compound, case, theory, remark, E_ads for reactive adsorption from the gas phase (negative if exothermic) [eV]
HfCl4 adsorbed on bare rutile TiO2(110), "coverage 0.87 per nm², reacted: split into HfCl3 (on O and Ti) and Cl (on Ti), 1 Hf-Cl bond opened", ωB97M-V//r2SCAN+rVV10, not checked against measurements; depends on the slab's thickness; other products may be lower, -3.31
Hf(NEt2)4 adsorbed on α-cristobalite SiO2(101) with 4.9 single silanols per nm², "coverage 0.61 per nm², reacted: HfC16H41N4 (with H from the surface, on O)", RPBE-D3//r2SCAN+rVV10, the same calculation in r2SCAN+rVV10 missed its lab check; other products may be lower, -1.69
CF₂/a-Al₂O₃ (7.2 F nm⁻²), "coverage 0.90 per nm², reacted: split into CF (on Al and O) and F (on Al), 1 C-F bond opened", ωB97M-V//r2SCAN+rVV10, "not checked against measurements; one small patch, and a learned potential made the glass; the surface is metastable, as it has a lower form; other products may be lower", -2.92
C₂H₄ on Si(111) terminated by one H atom per surface Si atom, "coverage 0.87 per nm², reacted: C2H5 (with H from the surface, on Si)", r2SCAN+rVV10, not checked against measurements; other products may be lower, -1.61
"SiH₂Cl₂ on F-terminated wurtzite ZnO(101̄0), 11.9 F per nm²", "coverage 0.75 per nm², reacted: split into SiH2FCl (with F from the surface, unbound) and Cl (on Zn), 1 Si-Cl bond opened", rev-vdW-DF2//r2SCAN+rVV10, "not checked against measurements; the surface is metastable, as it has a lower form; other products may be lower", -1.27
"AlMe2(OiPr) adsorbed on hydroxylated rutile SnO2(110), with 4.7 terminal OH and 4.7 bridging OH per nm²", "coverage 0.78 per nm², reacted: AlC5H14O (with H from the surface, on O)", ωB97M-V//r2SCAN+rVV10, "not checked against measurements; depends on the slab's thickness; counts from the monomer, though the vapour can be largely dimers", -2.33
"AlMe2Cl adsorbed on AlN(0001), with three F for every four top Al atoms", "coverage 1.00 per nm², reacted: split into AlC2H6 (on Al and F) and Cl (on Al), 1 Al-Cl bond opened", ωB97M-V//r2SCAN+rVV10, "not checked against measurements; the slab has an unscreened polarization field; counts from the monomer, though the vapour can be largely dimers; other products may be lower", -3.77
F₂ adsorbate on TiN(111) capped with a saturated NH layer in place of the next N layer, "coverage 1.08 per nm², reacted: split into 2 × F (on Ti), 1 F-F bond opened", vdW-DF2, not checked against measurements; an idealized termination, -7.62
AlHMe2 adsorbed on bare Ru(0001), "coverage 0.99 per nm², reacted: split into AlCH4 (on Ru) and CH3 (on Ru), 1 Al-C bond opened", rev-vdW-DF2, "the same calculation in r2SCAN+rVV10 missed its lab check; counts from the monomer, though the vapour can be largely dimers; other products may be lower", -3.40
"Hf(NMe2)4 adsorbed on Ge(100)-(2×1), with one OH and one H on each dimer, and every OH on the same side of the row", "coverage 0.78 per nm², reacted: HfC8H26N4O (with H2O from the surface, on Ge and O)", ωB97M-V//r2SCAN+rVV10, not checked against measurements; other products may be lower, -2.95
NO on clean Si₀.₅Ge₀.₅(100)-p(2×2) with buckled dimers, "coverage 0.82 per nm², reacted: split into N (on Ge and Si) and O (on Ge and Si), 1 N-O bond opened", HSE06-D3//r2SCAN+rVV10, the same calculation in r2SCAN+rVV10 missed its lab check; one random arrangement of the alloy; other products may be lower, -4.03
F₂ adsorbed on Mo(110)-(2×1)-O with 0.5 ML O in threefold hollows, "coverage 0.89 per nm², reacted: split into 2 × F (on Mo), 1 F-F bond opened", r2SCAN+rVV10, not checked against measurements, -8.21
SiCl₄ on a GaN(101̄0) slab terminated by one NH₂ per top Ga atom and one H per top N atom, "coverage 1.01 per nm², reacted: split into SiNH2Cl3 (with NH2 from the surface, unbound) and Cl (on Ga), 1 Si-Cl bond opened", HSE06-D3//r2SCAN+rVV10, not checked against measurements; other products may be lower, -1.66
Ta(NMe2)5 adsorbed on β-Si3N4(0001) with 6.0 OH and 6.0 NH per nm², "coverage 0.67 per nm², reacted: TaC10H31N5 (with H from the surface, unbound)", rev-vdW-DF2//r2SCAN+rVV10, "not checked against measurements; the surface is metastable, as it has a lower form; other products may be lower", -1.27
H2S adsorbed on bare hexagonal La2O3(0001), "coverage 0.83 per nm², reacted: split into SH (on La) and H (on O), 1 S-H bond opened", rev-vdW-DF2//r2SCAN+rVV10, not checked against measurements; other products may be lower, -1.08
F2 adsorbed on bare monoclinic ZrO2(-111), "coverage 0.75 per nm², reacted: split into 2 × F (on Zr), 1 F-F bond opened", RPBE-D3//r2SCAN+rVV10, not checked against measurements, -3.55
CF₂ on amorphous HfO₂ with 6.7 OH/nm², "coverage 0.84 per nm², reacted: CHF2 (with H from the surface, on Hf and O)", rev-vdW-DF2//r2SCAN+rVV10, "not checked against measurements; one small patch, and a learned potential made the glass; other products may be lower", -2.83
Cl₂ on the bare cobalt (0001) surface, "coverage 1.19 per nm², reacted: split into 2 × Cl (on Co), 1 Cl-Cl bond opened", RPBE, the same calculation in r2SCAN+rVV10 missed its lab check, -3.86
trisilylamine adsorbed on bare RuAl(110), "coverage 1.00 per nm², reacted: split into Si3NH4 (on Al and Ru) and 5 × H (on Ru), 5 Si-H bonds opened", rev-vdW-DF2, the same calculation in r2SCAN+rVV10 missed its lab check, -6.36
"BuSH adsorbed on bare θ-TaN(0001), ending in Ta", "coverage 1.12 per nm², reacted: split into C4H8 (on Ta), S (on Ta) and 2 × H (on Ta), 1 S-C, 1 C-H and 1 S-H bonds opened", vdW-DF2, "the same calculation in r2SCAN+rVV10 missed its lab check; the surface is metastable, as it has a lower form; other products may be lower", -4.79
adsorbed MoOCl₄ on clean NiAl(110), "coverage 1.08 per nm², reacted: split into MoOCl3 (on Al and Ni) and Cl (on Al and Ni), 1 Mo-Cl bond opened", rev-vdW-DF2, the same calculation in r2SCAN+rVV10 missed its lab check; other products may be lower, -3.20
Cl₂ adsorbed on the clean C54 TiSi₂(001) surface, "coverage 0.64 per nm², reacted: split into 2 × Cl (on Ti), 1 Cl-Cl bond opened", rev-vdW-DF2, "not checked against measurements; the thin slab distorts; the surface is metastable, as it has a lower form", -5.71
SiH3 adsorbed on bare Ir(111), "coverage 0.98 per nm², reacted: split into SiH (on Ir) and 2 × H (on Ir), 2 Si-H bonds opened", rev-vdW-DF2, the same calculation in r2SCAN+rVV10 missed its lab check; other products may be lower, -4.49